orthorhombic Al2CoRu (Pmm2), neutral carbon in an interstitial position (C_i), 24-atom cell, from the pure elements by DFT (LDA) (remark: doubtful: it includes the strain energy of another functional's geometry) -> defect formation energy 1.58 eV
tetragonal BiZrHf (I4mm), neutral vacancy on the bismuth sublattice (VBi), 27-atom cell, from the pure elements by hybrid DFT (HSE06) (remark: doubtful: it includes the strain energy of another functional's geometry) -> defect formation energy 3.36 eV
Ga8P5Sb3 (R3), neutral Ga vacancy (next to 4 P), 32-atom cell, from the pure elements by PET-MAD-S 1.6 (machine-learned potential) -> defect formation energy 2.60 eV
ScMnFe4 (F-43m), neutral Fe-on-Mn antisite, 24-atom cell, from the pure elements by MACE-MPA-0 (machine-learned potential) -> defect formation energy 0.19 eV
monoclinic Zr8C4O3 (C2/m), neutral vacancy on the carbon sublattice (VC) (site 1 of 3), 30-atom cell, from the pure elements by hybrid DFT (HSE06) (remark: doubtful: it includes the strain energy of another functional's geometry) -> defect formation energy 3.43 eV
monoclinic Ga7P3AsSb3 (Cm), neutral oxygen in an interstitial position (O_i), 42-atom cell, from the pure elements by hybrid DFT (HSE06) (remark: doubtful: it includes the strain energy of another functional's geometry) -> defect formation energy -1.94 eV
orthorhombic Na3POS3 (Cmc2_1), neutral hydrogen in an interstitial position (H_i), 32-atom cell, from the pure elements by r2SCAN+D3(BJ)-ATM (remark: doubtful: it includes the strain energy of another functional's geometry) -> defect formation energy 1.74 eV
orthorhombic AlGa3InN5 (Imm2), neutral vacancy on the aluminum sublattice (VAl), 50-atom cell, from the pure elements by DFT (r2SCAN) -> defect formation energy 9.29 eV
monoclinic Zn4Mg3O7 (C2), neutral vacancy on the magnesium sublattice (VMg) (site 2 of 2), 28-atom cell, from the pure elements by MACE-MPA-0+D3(BJ) (machine-learned potential) -> defect formation energy 7.47 eV
monoclinic Al3Ca2Si4 (P2_1), neutral silicon interstitial (Si_i), 36-atom cell, from the pure elements by AM05 (remark: doubtful: it includes the strain energy of another functional's geometry) -> defect formation energy 1.73 eV
tetragonal Cu2Sr5O8 (I4/mmm), neutral nitrogen in an interstitial position (N_i), 45-atom cell, from the pure elements by vdW-DF-cx (remark: doubtful: it includes the strain energy of another functional's geometry) -> defect formation energy 2.70 eV
MgSc2Zn (P4mm), neutral N interstitial, 32-atom cell, from the pure elements by DFT (r2SCAN) -> defect formation energy -3.72 eV
Tl2PtCl5Br (I4mm), neutral H interstitial, 36-atom cell, from the pure elements by DFT (r2SCAN) -> defect formation energy 0.59 eV
Ag3Te (Pm-3m), neutral Ag vacancy, 32-atom cell, Ag-rich by DFT-PBEsol (remark: doubtful) -> defect formation energy 0.05 eV
orthorhombic CrHf2N3 (Immm), neutral hydrogen in an interstitial position (H_i), 30-atom cell, from the pure elements by DFT (r2SCAN) (remark: doubtful: it includes the strain energy of another functional's geometry) -> defect formation energy 1.77 eV
trigonal ZrHf4S9Te (P3m1), neutral vacancy on the sulfur sublattice (VS) (site 5 of 9), 45-atom cell, from the pure elements by rVV10 -> defect formation energy 4.15 eV